First-principles data

DFT-HSE06 predicts that substitutional fluorine on the oxygen site next to substitutional silicon on the hafnium site in Hf1 O2 (space group Pca21) (remark: some electrons of F_O–Si_Hf(-3) may be the host's own) has a pair binding energy for (F(O)–Si(Hf))′′′ formed from F(O)′ + Si(Hf)′′ (energy cost of separating the pair) of 0.89 eV.